Simulation summary

We ran HSE06+BSE on wolframite InTaO4 in P2/c and found that its binding energy of the lowest direct exciton is 0.539 eV, its energy of the lowest bright exciton is 5.011 eV and its refractive index at 589 nm with excitons is 2.234.

When orthorhombic silver tricyanomethanide in No. 46 is calculated with HSE06+BSE, the binding energy of the lowest direct exciton is 1.706 eV, the energy of the lowest bright exciton is 4.021 eV and the refractive index at 589 nm with excitons is 2.082.

We ran HSE06+BSE on SrGeCl6 in Fm-3m and found that its binding energy of the lowest direct exciton is 1.721 eV and its energy of the lowest bright exciton is 2.056 eV.

We ran HSE06+BSE on GeCl3F3Si in C2/m and found that its binding energy of the lowest direct exciton is 1.890 eV, its energy of the lowest bright exciton is 4.673 eV and its refractive index at 589 nm with excitons is 1.647.